- MnCoPtGa (F-43m), (110) surface plane, film thickness 6.3 Å: DFT-PBEsol workfunction 4.79 eV
- MgCu9In2 (C2/m), In_Cu[0] defect (site 3 of 3), vs. pure elements, 36 atoms/cell: DFT-HSE06 (remark: doubtful: it includes the strain energy of another functional's geometry) formation enthalpy 0.44 eV